DFT results

* Au (space group Fm3̄m, cubic), vacancy-mediated jump of one In solute atom into an adjacent vacant Au site, 2.92 Å jump with fractional vector 0, 0.5, 0.5: RPBE + a wind-force scattering model (remark: the same calculation in r2SCAN missed its lab check) K (= Z*w·ρ, j ∥ jump direction, negative along the electron flow) -156 uOhm cm
* free-standing Al₂O₃(001) (θ parent phase, C2/m, thickness of 8 cation layers), indexed on a 11.8 × 2.9 × 5.6 Å cell, bare: r2SCAN+rVV10 (remark: the same calculation in HSE06 missed its lab check; the k-mesh can miss a band edge) ionisation potential from the bulk valence band maximum averaged over the two faces 10.16 eV